DFT results

Crystal & Case & Theory & Remark & Result \\
\hline
a-InGaZnO$_{4}$ at a low density of 5.53 g/cm³ & O atom (bonded to 1 In and 2 Ga; 3.06 Å from the defect) at an O vacancy holding one H (charge +1; as H on metal; the missing O was bonded to 2 In and 1 Zn; nearest metals In at 1.9 Å, In at 2.0 Å, In at 3.2 Å, Zn at 3.4 Å and In at 3.4 Å) & LAK on r²SCAN geometries & such values missed their lab check; a learned potential made the glass; includes a lasting rearrangement of the glass & nuclear quadrupole coupling constant C_Q of ¹⁷O 5.64 MHz \\
dissociation of adsorbed cyclo[C(CCH$_{3}$)CCHCHCH] into cyclo[C(CCH$_{3}$)CCCHCH]* and H* on Ni/Si-terminated NiSi(111) & - & RPBE//rev-vdW-DF2 & not checked against measurements & energy change of the surface reaction, each species adsorbed on its own -0.36 eV \\